First-principles data

tetragonal Cd1 Cu2 Ge1 S2 Se2 in P-42m, 2 + 2 superlattice / r2SCAN / energy of formation: -0.47 eV per atom
Ta3FeNi in Cmme, 2 + 2 superlattice / r2SCAN / net moment: 0.34 μB per atom
Bi2 Po3, two-dimensional (2D) nanosheet / LDA / electron affinity: 4.57 eV
Fe2Co4AlGa in P4/mmm, 1 + 1 superlattice / r2SCAN / density: 8.127 g/cm³ / mean distance to the nearest neighbour: 2.450 Å / lattice constant a: 4.000 Å / lattice constant c: 5.672 Å / mean distance from Ga to its 8 nearest neighbours: 2.455 Å / mean distance from Al to its 8 nearest neighbours: 2.449 Å
monoclinic Hg2 Mg1 Se4 Te2 Zn3 in Cm / PET-OMAD-S (machine-learned potential) / elastic Debye temperature: 185.4 K
TaW3 in Fm-3m / PBEsol / volume: 16.1 Å³ per atom
rhombohedral Cs1 Cu3 K1 P2 Rb1 in R-3m, 2 + 2 superlattice / r2SCAN / hole mass (harmonic mean over directions): 1.161 m_e
hexagonal Ga1 Ti1 Zn1 in P6_3/mmc / PET-MAD-S 1.6 (machine-learned potential) / bulk modulus: 101 GPa
rhombohedral Pb2 S1 Se1 Sn2 Te2 in R-3m, 4 + 4 superlattice / r2SCAN / energy of formation: -0.45 eV per atom
orthorhombic Ca1 Mg1 P4 Pb2 in P222_1, 2 + 2 superlattice / PET-OMAD-S+D3(BJ) (machine-learned potential) / volume: 27.3 Å³ per atom
orthorhombic B3 C2 Er2 in Cmmm / PBEsol / computed band gap: 0.00 eV
hexagonal Bi1 Hf6 In1 Mn1 in P-6 / MACE-MPA-0 (machine-learned potential) / energy of formation: -0.18 eV per atom
S1 Te1 W1, two-dimensional (2D) nanosheet, two layers, parallel, S over W / rev-vdW-DF2 (remark: doubtful) / electron affinity: 3.26 eV
UCo2Pt2Sn in P-4m2, 2 + 2 superlattice / PBEsol (remark: doubtful) / density of states within about 0.4 eV of the Fermi level: 1.395 states/eV per atom / spin polarisation near the Fermi level: -51.91 % / largest spin moment on one atom: 1.351 μB
rhombohedral C1 S1 Y2 in R3m / PET-OMat-S+D3(BJ) (machine-learned potential) / volume: 18.6 Å³ per atom
Ti2W2Co2CuAg in Pm, 1 + 1 superlattice / BEEF-vdW / density of states within about 0.4 eV of the Fermi level: 0.824 states/eV per atom